Simulation summary

WP4 in C2/c, #15 / rMS-RPBEl / volume per atom 16.2 Å³ per atom
CrSi2-type Al2W, under 2 GPa / EAM (force field) / volume per atom 16.2 Å³ per atom
Al2HgO4 in P-42m, #111 / MS-PBEl (remark: doubtful) / directionally averaged hole effective mass (harmonic mean) 3.245 m_e
In2Ir3Sr in P6/mmm, #191 / HSE06 (remark: doubtful: it includes the strain energy of another functional's geometry) / enthalpy of formation -0.24 eV per atom
C18H10Cl2 in P-1, #2, under 3 GPa / r²SCAN+D3(BJ) (remark: doubtful) / electron effective mass m* 4.49 m_e
Pb3La4 in R-3, #148 / PBEsol / minimum optical phonon frequency ω_min at the Γ point (imaginary modes negative) 34.61 cm⁻¹
ordered Ba0.5Ca0.5TiO3 in Pmm2, #25 / PBEsol / calculated minimum direct band gap 2.310 eV
RuPtNi2Ge2 in P4mm / r2SCAN / density of states within about 0.2 eV of the Fermi energy 0.791 states/eV per atom / spin polarization near the Fermi level -39.57 % / maximum atom-resolved spin moment 0.777 Bohr magnetons